Formula	Case	Functional	Remark	Thermodynamically stable charge state with E_F at the 4H-SiC valence band maximum [e]	Lowest-formation-energy charge state at the 4H-SiC conduction band minimum [e]
As substituting for the Si atom at a dangling-bond site (three C back bonds) near the interface between SiO₂ and the polar faces of 4H-SiC	0.8 Å deep in 4H-SiC, interface 1, Si-face (0001) 4H-SiC/SiO₂	DFT-r2SCAN	one site in one model; shallow levels aren't counted	1	0.00